Computed values

Compound  Symmetry  Case  Functional  Result
Ni3MoO6  R3  -  DFT-r2SCAN  modulus of rigidity 72 GPa; Young's modulus 190 GPa
Mn3Co2Ge3  P63/mcm  -  DFT-r2SCAN  modulus of rigidity 56 GPa; Young's modulus 148 GPa
V6RuTl  Pm-3  (100) surface  DFT-r2SCAN  surface formation energy 2.23 J/m2
ZrFe  Cmcm  -  DFT-r2SCAN  maximum on-site magnetic moment 2.45 μB; volume magnetization μ_0M 0.00 T; abs((N_↑ − N_↓)/(N_↑ + N_↓)) at E_F 0.00 %; energy of the lowest non-ferromagnetic order relative to the ferromagnetic state -31 meV per magnetic atom
SrFeF5  C2/c  -  DFT-HSE06  average altermagnetic spin splitting (HSE06) 0.005 eV
CuSi3  Imma  -  DFT-r2SCAN  net magnetic moment μ 0.00 Bohr magnetons per atom
Li2Cr2B4O9(OH)3  P1  -  r2SCAN+U  enthalpy of formation -2.19 eV/atom
BaTi8O16  C2/c  -  r2SCAN+U  D_calc 4.20 g cm⁻³; signed distance to the hull of all other phases (positive above) 3 meV atom⁻¹